Simulation summary

ωB97X-D3(BJ) run on the transition state of the gas-phase ligand exchange Ni(Me-amd)2 + BH3 → NiH(Me-amd) + BH2N(C(CH3)(NCH3))(CH3), singlet path, step 1 of 2; Me-amd: N,N'-dimethylacetamidinate (remark: spin-contaminated) finished: r_B–N (bond formed during the reaction) = 1.61 angstrom, Mayer bond order of the new B–N bond made by the reaction = 0.66
ωB97X-D3(BJ) run on an intermediate of the gas-phase ligand exchange Nb((CH3)3CN)(N(CH3)2)3 + BCl3 → Nb((CH3)3CN)(N(CH3)2)2Cl + BCl2N(CH3)2, singlet, with both the old and the new bonds finished: r_B–N (bond formed during the reaction) = 1.53 angstrom, Mayer bond order of the new B–N bond made by the reaction = 0.95